Task: estimate the r2SCAN+U result for orthorhombic Lu$_2$Mn$_6$O$_9$ (lutetium manganese oxide) (No. 63).
Answer: calculated E$_g$ 2.3 eV

Task: estimate the r2SCAN+rVV10 result for rhombohedral perovskite AlBiO$_3$.
Answer: average volume per atom 11 A^3/atom

Task: estimate the r2SCAN+rVV10 result for monoclinic FrSb$_3$F$_{10}$ (No. 8).
Answer: formation enthalpy -2.6 eV/atom

Q: What does r2SCAN+rVV10 give for trigonal ThGdO$_2$N (No. 164)?
A: The formation enthalpy is -3.2 eV/atom.

Q: What does HSEsol give for rhombohedral lithium tin trichloride (LiSnCl$_3$) (No. 161)?
A: The net magnetization is 0.0 Bohr magnetons per atom.

Q: What does r2SCAN give for arsenopyrite-type RuSbTe (No. 14)?
A: The net magnetization is 0.0 Bohr magnetons per atom.

Q: What does r2SCAN give for orthorhombic Cs$_2$AgF$_5$ (cesium silver fluoride) (No. 22)?
A: The formation enthalpy is -2.1 eV/atom.

Q: What does r2SCAN give for orthorhombic Ca-Pd-Sn compound CaPdSn (No. 62)?
A: The theoretical density is 6.48 g/cm3, the ΔE vs. competing phases is -42 meV per atom, the E$_{coh}$ is 3.99 eV/atom and the D(E$_F$) is 0.37 per eV per atom.

Q: What does PBE give for monoclinic Na$_3$VCl$_6$ (sodium vanadium chloride) (No. 14)?
A: The theoretical density is 2.35 g/cm3, the ΔE vs. competing phases is 21 meV per atom and the E$_{coh}$ is 3.33 eV/atom.

Task: estimate the HSE06 result for tetragonal KBiTi$_2$O$_6$ (potassium bismuth titanium oxide) (No. 107).
Answer: calculated min. direct gap 4.31 eV and theoretical density 5.39 g/cm3
In experiments on K0.5Bi0.5TiO3 (alloy, P4mm), the optical gap is 3.01 eV (ceramic, direct-gap Tauc plot, UV-visible Tauc plot). In experiments on K0.5Bi0.5TiO3 (alloy, tetragonal, P4mm), the density is 5.77 g/cm³ (ceramic, 298 K, X-ray density, powder XRD Rietveld).

Task: estimate the HSE06 result for triclinic Zn$_2$Hf$_3$Ta$_2$O$_{13}$ (zinc hafnium tantalum oxide) (No. 1) (NSP calculation).
Answer: calculated min. direct gap 5.16 eV and theoretical density 9.28 g/cm3

Task: estimate the r2SCAN+rVV10 result for tetragonal Sc$_2$RbHTe$_2$ (No. 123) (remark: the magnetic order is undecided).
Answer: maximum atomic magnetic moment μ$_{max}$ 0.39 μ_B, μ$_{0M}$ 0.12 T, abs(P(E$_F$)) 53 % and energy of the lowest non-ferromagnetic order relative to the ferromagnetic state 1 meV per magnetic atom

Task: estimate the r2SCAN result for rhombohedral Co$_6$Ga$_5$Ge$_3$ (cobalt gallium germanide) (No. 160).
Answer: net magnetization 0.0 Bohr magnetons per atom

Task: estimate the r2SCAN+rVV10 result for Sn2Ge5Te2I10 (P-3m1).
Answer: theoretical density 5.28 g/cm3, ΔE vs. competing phases 21 meV per atom and E$_{coh}$ 2.77 eV/atom

Q: What does r2SCAN give for EuMg5Bi2Sb2 (P-3m1)?
A: The maximum atomic magnetic moment μ$_{max}$ is 6.92 μ_B, the μ$_{0M}$ is 0.28 T, the abs(P(E$_F$)) is 94 % and the energy of the lowest non-ferromagnetic order relative to the ferromagnetic state is 0.0 meV per magnetic atom.

Task: estimate the r2SCAN result for Sr2AlSbO6 (Fm-3m).
Answer: calculated E$_g$ 3.1 eV

Q: What does r2SCAN+U give for tetragonal CaV$_4$O$_9$ (calcium vanadium oxide) (No. 85) (remark: the magnetic order is undecided)?
A: The maximum atomic magnetic moment μ$_{max}$ is 0.70 μ_B, the μ$_{0M}$ is 0.00 T and the energy of the lowest non-ferromagnetic order relative to the ferromagnetic state is -3 meV per magnetic atom.

Task: estimate the r2SCAN result for orthorhombic AuBa$_2$Br$_2$F$_3$ (No. 67) (NSP calculation).
Answer: formation enthalpy -2.9 eV/atom

Task: estimate the r2SCAN+U+rVV10 result for orthorhombic RbMnWBr$_6$ (rubidium manganese tungsten bromide) (No. 51).
Answer: formation enthalpy -1.1 eV/atom

Q: What does r2SCAN give for tetragonal Ag$_2$ZnGaS$_4$ (silver zinc gallium sulfide) (No. 82)?
A: The net magnetization is 0.0 Bohr magnetons per atom.

Q: What does r2SCAN give for tetragonal NaMn$_2$Ge$_2$ (sodium manganese germanide) (No. 139)?
A: The theoretical density is 4.91 g/cm3, the ΔE vs. competing phases is 25 meV per atom, the E$_{coh}$ is 3.23 eV/atom and the D(E$_F$) is 0.43 per eV per atom.

Task: estimate the r2SCAN result for orthorhombic RbUF$_4$ (rubidium uranium fluoride) (No. 62) (species: U).
Answer: energy to give off solid U 3.09 eV per U atom and mass of uranium liberated in step 1 relative to initial sample mass 17.9 %

Task: estimate the r2SCAN result for rhombohedral Zr-Fe-Al compound Zr$_2$FeAl$_3$ (No. 166).
Answer: average volume per atom 17 A^3/atom

Q: What does r2SCAN give for Pt4AgHg3 (I4/mmm)?
A: The formation enthalpy is 0.0 eV/atom.